According to r2SCAN+D3(BJ), a 2D form of KOsOBr<sub>4</sub> [C2/m] (1 layer) has an energy of formation of -1.02 eV per atom. At the MACE-MPA-0 (machine-learned potential) level, Rb<sub>5</sub>AuO<sub>2</sub>Te [P4/mmm] shows an energy of formation of -1.09 eV per atom. According to r2SCAN-L, HfTiAg2 [P4mm] (remark: doubtful: it includes the strain energy of another functional's geometry) has an energy of formation of -0.03 eV per atom. According to r2SCAN+SOC, VTaNbC3 [P3m1] has an energy of formation of -0.64 eV per atom. According to r²SCAN, Ba4AsBr5 [Immm] has an energy of formation of -2.35 eV per atom. According to r2SCAN+rVV10, a 2D form of PtSnNb<sub>2</sub>S<sub>8</sub> [Pm] (1 layer) has an energy of formation of -0.80 eV per atom. At the r²SCAN level, Co<sub>6</sub>Ga<sub>2</sub>Al<sub>4</sub>ZnIn [C2/m] shows an energy of formation of -0.21 eV per atom. At the HSE06 level, Sr<sub>3</sub>PdP<sub>4</sub> [Immm] (remark: doubtful: it includes the strain energy of another functional's geometry) shows an energy of formation of -1.04 eV per atom. At the PET-MAD-S 1.6 (machine-learned potential) level, Pt<sub>4</sub>ZnAl<sub>3</sub> [I4/mmm] shows an energy of formation of -0.94 eV per atom. According to r2SCAN+D3(BJ), a 2D form of SbSeO [C2] (1 layer) has an energy of formation of -0.66 eV per atom. At the TPSS level, ordered AgSe<sub>0.5</sub>S<sub>1.5</sub> [Cc] (remark: doubtful: it includes the strain energy of another functional's geometry) shows an energy of formation of 0.11 eV per atom. At the HSE06 level, Ti<sub>10</sub>Ga<sub>6</sub>N [P-31m] shows an energy of formation of -0.67 eV per atom.